{"formula": "amorphous Al2O3 on an amorphous InGaZnO4 substrate", "case": "O atom (bonded to 1 Al at 1.77 Å, 1 Ga at 1.94 Å and 1 In at 2.19 Å; 2.3 Å from the defect's centre; 0.2 Å into the amorphous InGaZnO4 from the interface) at an O vacancy (charge 0; 0.2 Å into the amorphous InGaZnO4 from the interface) in a stack", "xc": "HSE", "remark": "one small model of the interface", "net charge on O from ground-state IAO population analysis [e]": -0.84}
{"formula": "F-terminated amorphous Al2O3 (7.2 F nm⁻²)", "case": "surface Al atom (bonded to 4 O and F, and to F of the adsorbate; 3.2 Å below the adsorbate-free surface's top heavy atom) beside reacted F2 (split into 2 × F (on Al)), coverage = 0.90/nm2", "xc": "PBEsol ΔSCF on r²SCAN+rVV10 geometries", "remark": "its lab check passed, but had no case like this; one small patch, and a learned potential made the glass; the surface is metastable, as it has a lower form; other products may be lower", "binding energy offset of the aluminum 2p3/2 photoemission peak from the substrate's own peak [eV]": -0.26}
{"formula": "gadolinium-doped Hf0.75Zr0.25O2 in the polar Pca2_1 phase, Gd on 6.25% of cation sites with compensating V_O on 1.56% of O sites", "case": "at zero stress, one Hf23Zr7Gd2O63 SQS realization, spatially uniform switching, roles of polar and spacer layers exchanged", "xc": "LDA", "remark": "not checked against measurements", "polarization switching barrier [meV per formula unit]": 51.0, "E_reversed − E_initial (dopants fixed in place) [meV per formula unit]": 21.0, "half of the polarisation reversal 2P_s along the c-axis [μC cm⁻²]": 51.1}
{"formula": "alpha-quartz SiO2", "sg": "P3221", "case": "Mg on Si's site next to interstitial Cu, charge -1, atom: O with 1 Si at 1.58 Å, 1 Mg at 1.95 Å and 1 Cu at 1.98 Å, 2.0 Å from the defect", "xc": "HSE06 ΔSCF on r²SCAN geometries", "remark": "such values missed their lab check", "ΔBE(O 1s) vs. defect-free bulk [eV]": -2.54}
{"formula": "rutile tin dioxide", "sg": "P4_2/mnm, tetragonal", "case": "In_Sn-Ga_Sn associate, charge -1, spin 1/2, about Cs symmetry, nucleus: Sn with 6 O at 2.05 to 2.09 Å, 3.61 Å from the atom with the most spin", "xc": "DD-PBE0 on HSE06 geometries", "spin density integrated over the atom's Voronoi cell [electrons]": 0.000}
{"formula": "fluorine-assisted abstraction N2H4* + F* → NH2NH* + HF* on Ir(211) precovered with 12.8 F per nm²", "case": "A = 1.09 nm²", "xc": "rev-vdW-DF2", "remark": "the layer rearranges into a higher form than its reference, and a lower one may exist", "d(N–H) at the transition state for the bond being cleaved [Å]": 2.22, "d(H–F) at the transition state for the incipient bond [Å]": 0.97, "magnitude of the imaginary frequency at the transition state in the rigid-slab approximation [cm^-1]": 296, "net Bader charge of the adsorbate at the transition state [e]": 0.19, "ΔZPE‡ (forward) [eV]": -0.11}
{"formula": "amorphous Ga-Zn oxide (Ga:Zn = 1:1)", "case": "Ga atom (bonded to 4 O; 2.96 Å from the defect) at an O vacancy holding one H (charge +1; as H on metal; the missing O was bonded to 1 Ga and 3 Zn; nearest metals Zn at 2.0 Å, Zn at 2.0 Å, Ga at 2.1 Å, Zn at 2.1 Å and Ga at 3.2 Å)", "xc": "r²SCAN", "remark": "not checked against measurements; a learned potential made the glass; without the cell's charged background, about 0.2 eV higher per unit of positive charge; with the core hole its sign may differ", "initial-state ΔBE(Ga 1s) vs. the Ga mean in the defect-free film [eV]": -0.30, "Ga 1s BE shift (initial state only, same atom, defective minus pristine) [eV]": -0.01}
{"formula": "monoclinic hafnia", "case": "O_i-Zr_Hf associate, charge +1, spin 1/2, about C1 symmetry, nucleus: O with 1 O at 1.37 Å, 1 Zr at 2.18 Å and 2 Hf at 2.58 to 2.78 Å, part of the defect and with the most spin", "xc": "HSE", "remark": "this charge is never the stable one", "¹⁷O principal hyperfine coupling constant (smallest in magnitude) [MHz]": 58.2, "intermediate-magnitude principal value of the ¹⁷O hyperfine tensor [MHz]": 60.0, "¹⁷O A-tensor eigenvalue of largest magnitude [MHz]": -250, "core spin-polarisation contribution to A_iso(¹⁷O) [MHz]": 89.0}
{"formula": "aluminum-assisted abstraction MoBr4* + Al* → MoBr3* + AlBr* on Mo(110) precovered with 14.3 Al per nm²", "case": "A = 1.12 nm²", "xc": "harmonic transition-state theory on optB88-vdW//rev-vdW-DF2", "remark": "the same calculation in rev-vdW-DF2 missed its lab check on clean surfaces' barriers; it may split as it lands; may be too fast, as any rise to the separated fragments isn't counted", "200 °C forward rate constant per site at unit coverages, log10(k/s⁻¹)": 9.4, "300 °C forward rate constant per site at unit coverages, log10(k/s⁻¹)": 10.0, "400 °C forward rate constant per site at unit coverages, log10(k/s⁻¹)": 10.4}
{"formula": "regular Al–O bond near the Al2O3/Si(001) interface", "case": "1.8 Å into the amorphous Al2O3 from interface 1, the upper (001) face of Si against Al2O3, total charge 0, reaction: Al-O + H2 → Al-H + H-O", "xc": "HISS", "remark": "one path at one site in one model; not checked against measurements", "E_a (forward) [eV]": 1.37, "barrier height for the reverse reaction [eV]": 0.57, "reaction energy, ΔE [eV]": 0.81}
{"formula": "diamond-cubic Ge", "sg": "Fd-3m", "case": "Cd on Ge's site, at the measured lattice, charge -1, spin 1/2, about Cs symmetry, nucleus: Ge with 4 Ge at 2.44 to 2.46 Å, 6.25 Å from the atom with the most spin, mean of 2 alike", "xc": "r²SCAN on HSE06 geometries", "remark": "probably depends on the cell's size; sensitive to the k-mesh", "spin density integrated over the atom's Voronoi cell [electrons]": 0.026}
{"formula": "arsenic on the gallium site near the interface of Al2O3 on cation-terminated In0.5Ga0.5As(001)", "case": "9.3 Å into the In0.5Ga0.5As from interface 2, the lower cation-terminated (001) face of In0.5Ga0.5As against Al2O3, at a site bonded to 4 As", "xc": "HISS", "remark": "one site in one model; the same calculation in HSE06 missed its lab check", "U_eff = E(q+1) + E(q−1) − 2E(q) at q = +1 [eV]": 0.34}
{"formula": "reaction Si3H8* → SiH3SiH2* + SiH3* on Ni/Si-terminated NiSi(111) precovered with 1.9 (EtCp) per nm²", "case": "A = 1.54 nm²", "xc": "harmonic transition-state theory on r²SCAN+rVV10//rev-vdW-DF2", "remark": "the same calculation in rev-vdW-DF2 missed its lab check on clean surfaces' barriers; the barrier may be too high, as the path starts above the reactants' lowest state; the saddle has no imaginary mode on a rigid slab; an earlier saddle may be higher", "log10 of the forward rate coefficient in s⁻¹ at 200 °C": 3.7, "log10 of the forward rate coefficient in s⁻¹ at 300 °C": 5.2, "log10 of the forward rate coefficient in s⁻¹ at 400 °C": 6.2, "base-10 logarithm of the per-site reverse rate constant in s⁻¹ at 300 °C and unit coverages": -7.0, "log10 of the reactive sticking coefficient at 300 °C, neglecting site blocking by the layer": -5.5}
{"formula": "amorphous phase of In-Ga-Zn-O with 2:1:3 cation stoichiometry", "case": "Zn atom (bonded to 4 O; 3.45 Å from the defect) at an O vacancy holding two H (charge +2; as one H on metal and a hydroxyl; the missing O was bonded to 1 Ga and 3 Zn; nearest metals Zn at 1.9 Å, Zn at 2.0 Å, Zn at 2.3 Å, Ga at 3.1 Å and Zn at 3.4 Å)", "xc": "r²SCAN", "remark": "such values missed their lab check; a learned potential made the glass", "C_Q(⁶⁷Zn) [MHz]": 18.5, "quadrupolar asymmetry parameter η_Q": 0.29}
{"formula": "the gas-phase dissociative ionization e⁻ + AlMe2(SMe) → AlMe2 + SMe⁺ (rearranged) + 2 e⁻", "xc": "B2GP-PLYP-D3(BJ)//ωB97X-D3(BJ)", "remark": "not checked against measurements", "thermodynamic energy threshold E_thr at 0 K [eV]": 11.81}
{"formula": "hexagonal gallium nitride", "case": "H_i-Li_Ga associate, charge +1, spin 1, about Cs symmetry, nucleus: N with 4 Ga at 1.94 to 1.96 Å, 3.0 Å from the atom with the most spin, mean of 2 alike", "xc": "r²SCAN on HSE06 geometries", "remark": "in a test radical the isotropic part was over 25% off the all-electron value", "isotropic hyperfine parameter A_iso of ¹⁴N [MHz]": 2.30, "¹⁴N dipolar HFCC A_dip (A∥ = A_iso + 2A_dip) [MHz]": 1.84}
{"formula": "La2Si2O7 in non-crystalline form", "case": "reaction Si-O + HF → Si-F + H-O of one molecule with one Si-O bond, representative scissile bond of 1.66 Å, attacked Si center 4-fold coordinated by O, departing O 2-fold by Si with a bond angle of 118°", "xc": "r²SCAN+rVV10", "remark": "a learned potential made the glass; the attacked bond doesn't fully break", "calculated cell bandgap at the Γ point after the reaction [eV]": 4.82}
{"formula": "gaseous GeF4(thf)", "case": "name: tetrafluoro(tetrahydrofuran)germanium", "xc": "G0W0@ωB97X-D3(BJ)//ωB97X-D3(BJ)", "negative of the energy of occupied level 7 relative to vacuum, counted from the highest, degenerate levels grouped [eV]": 14.8, "negative of the energy of occupied level 8 relative to vacuum, counted from the highest, degenerate levels grouped [eV]": 15.3, "negative of the energy of occupied level 9 relative to vacuum, counted from the highest, degenerate levels grouped [eV]": 15.3, "negative of the energy of occupied level 10 relative to vacuum, counted from the highest, degenerate levels grouped [eV]": 15.6, "negative of the energy of occupied level 11 relative to vacuum, counted from the highest, degenerate levels grouped [eV]": 16.1, "negative of the energy of occupied level 12 relative to vacuum, counted from the highest, degenerate levels grouped [eV]": 16.2}
{"formula": "diamond cubic silicon", "sg": "Fd-3m, cubic", "case": "point defect Na_i, charge +1, Td symmetry, local vibrational mode: the only one, mostly of atoms other than the defect's Na, 3-fold degenerate", "xc": "r²SCAN", "remark": "may depend on the cell's size and k-points", "ν_harm [cm^-1]": 529}
{"formula": "indium phosphide", "sg": "F-43m, cubic", "case": "substitutional S on the P site at the In-core 90° Shockley partial, Burgers vector 1/6⟨112⟩, line along ⟨110⟩, glide plane (111), core structure: glide set, with the double-period reconstruction, one defect per 16.7 Å of line", "xc": "r²SCAN", "nearest-neighbour distance of S in the bulk, charge state +1 [Å]": 2.65, "q_Löwdin(S), bulk, defect charge +1 [e]": -0.28}
{"formula": "SiH3Cl adsorbed on Si-terminated PtSi(011) (axes b < a < c) carrying 15.8 preadsorbed Si per nm²", "case": "A = 1.58 nm²", "xc": "RPBE//rev-vdW-DF2", "remark": "the same calculation in rev-vdW-DF2 missed its lab check on clean surfaces; the search may have missed a lower arrangement of the layer", "energy of adsorption (negative = exothermic) [eV]": 0.20, "adsorption energy difference from the bare surface (positive if weaker) [eV]": 0.01}
{"formula": "fcc Cu bicrystal with substitutional Mg at its Σ5 (210)[001] symmetric tilt boundary", "case": "1 Mg per 0.14 nm² of GB, tension ⊥ GB, 0 K, fixed lateral cell, 30-site bicrystal, min. lateral size 3.6 Å, GB–GB distance 12 Å", "xc": "GGA-PBEsol", "remark": "not checked against measurements", "relative difference in ideal tensile strength (segregated minus clean boundary) [%]": -37.3}
{"formula": "zinc orthostannate", "sg": "P4_122, tetragonal", "case": "point defect F_i", "xc": "DD-RSH-CAM", "remark": "a lower state may be missing; the carriers may be the host's own; a charge may not be stable; the host's gap may be too wide; the guest may have taken a host atom's site; this method missed its lab check", "(+3/+2) triple donor level above the valence band [eV]": 0.88, "(+3/+2) triple donor level below the conduction band [eV]": 3.90}
{"formula": "beta-gallium(III) oxide", "case": "point defect Ir_Ga, Ga sublattice position coordinated by 6 O atoms, mean separation 2.00 Å, total spin magnetization 1 μB (charge state +1), 0 μB (charge state 0)", "xc": "r²SCAN + one-dimensional multiphonon theory with HSE06 coupling", "remark": "the host also self-traps holes; such values missed their lab check badly, and real capture can be far faster", "hole capture cross section by direct multiphonon emission at 300 K for the defect in charge state 0 [cm²]": 2.3e-18}